First-principles data

With GGA-PBE, we obtain for MgCdPb2O4 (space group Pm) an ε(0) of 12.
Calculations on Ag2AuAl (space group P3m1) (under an applied pressure of 2.5 GPa) with SCAN yield a theoretical Eg of 0.0 eV.
Calculations on MnCl2 (space group C2/m) (-1% uniaxial strain along [100]) with vdW-DF-cx yield a largest local spin magnetic moment μ_spin of 4.563 μB, a strain energy of 0.348 meV/atom and a σ (uniaxial, tension positive) of -0.521 GPa.
With GGA-PBE, we obtain for Ge3TiO8 (space group P-43m) (remark: doubtful: it includes the strain energy of another functional's geometry) a heat of formation of -1.4 eV/atom.
With GGA-PBE, we obtain for ordered Sr1.5Ca1.5AuHg (space group Amm2) (ε_biax = +2% in the (001) plane) (remark: doubtful) a near-Fermi-level density of states (DOS, window half-width ≈ 0.2 eV) of 0.583 states/eV per atom.
With GGA-PBEsol, we obtain for α-NiS (-1% uniaxial deformation along [1-100]) a wavenumber of the lowest-lying optical phonon at the Brillouin zone centre (negative if imaginary) of 90.30 cm-1.
Calculations on In3AlP3As (space group Aem2) (+1% uniaxial strain along [010]) with GGA-PBEsol yield a first-shell In bond distance (max.) of 2.622 Å and an average lateral strain of -0.282 %.
Calculations on TiWO5 (space group I4mm) (at 3 GPa) with PET-MAD-S 1.6+D3(BJ) (machine-learned potential) yield a cell volume per atom of 17 Å³/atom.
With GGA-PBE, we obtain for ordered PbZr0.5Ti0.5O3 (space group P4mm) (ε_biax = -3% in the (001) plane) a strain component in the direction normal to (001) of 9.366 %.
Calculations on B3NP2 (space group P3m1) with PET-MAD-S 1.6 (machine-learned potential) yield a heat of formation of -0.3 eV/atom.
Calculations on Fe4Co3Pt (space group P4/mmm) with revPBE yield a near-Fermi-level density of states (DOS, window half-width ≈ 0.2 eV) of 0.925 states/eV per atom, an electron spin polarization in an energy window around EF of -67.55 % and a largest local spin magnetic moment μ_spin of 2.847 μB.
With r²SCAN, we obtain for TiNb5C3N3 (space group Cm) (-2.4% biaxial strain in the (010) plane) a theoretical Eg of 0.0 eV.
With r²SCAN, we obtain for a 2D form of ordered WS0.5Se1.5 (remark: doubtful) an electron affinity of 3.6 eV.
Calculations on PbGe3 (space group P3m1) with DFT-LDA yield a c33 of 120.7 GPa and a c44 of 30.15 GPa.
With PET-OMat-S (machine-learned potential), we obtain for WO2Cl (space group P4/mmm) (ε_biax = +1.6% in the (001) plane) a cell volume per atom of 19 Å³/atom.
With r²SCAN, we obtain for ZrWC (space group P3m1) (remark: without LO-TO splitting) a maximum zone-center phonon frequency (no LO-TO splitting) of 614 cm-1.
With GGA-PBEsol, we obtain for PbTi2SnO6 (space group P4/mmm) a cell volume per atom of 12 Å³/atom.
Calculations on rutile TiO2 (space group P42/mnm) (+1% uniaxial deformation along [100]) with HSEsol yield a theoretical minimum direct energy gap of 3.291 eV. As measured, unstrained TiO2 (rutile, P42/mnm) has a smallest direct gap of 3.2 eV.
Calculations on 4H-SiC (strained +2.4% in shear between [11-20] and [1-100]) with GW (G0W0 from PBE) yield a theoretical minimum direct energy gap of 4.184 eV. In the lab, unstrained SiC (3C, F-43m) shows a smallest direct gap of 6.0 eV (298 K).
With GGA-PBEsol, we obtain for Li6S2HCl (space group C2) a heat of formation of -1.1 eV/atom.
Calculations on ordered HfGe0.5Si0.5O4 (space group I-4) (ε_biax = -2% in the (100) plane) with GGA-PBE yield a unit cell dimension c of 10.35 Å, a calculated density of 8.123 g/cm3, a nearest-neighbor distance averaged over all atoms of 1.791 Å, a shortest center-to-vertex distance in the O coordination polyhedron of 1.664 Å, a first-shell O bond distance (max.) of 1.780 Å and a strain component in the direction normal to (100) of 1.587 %.
Calculations on B2 AuMn with GGA-PBE (remark: not the ground state) yield a cell volume per atom of 17 Å³/atom.
Calculations on HgZn2S3 (space group P3m1) (ε_biax = +0.5% in the (0001) plane) with r²SCAN yield a cell volume per atom of 22 Å³/atom.
Calculations on ZrHf2C3 (space group P-3m1) (in the ZrTa2C3 lattice) with GGA-PBEsol yield a nearest-neighbor distance averaged over all atoms of 2.252 Å and a ⟨d⟩ from the Hf site to its 6 NNs of 2.250 Å.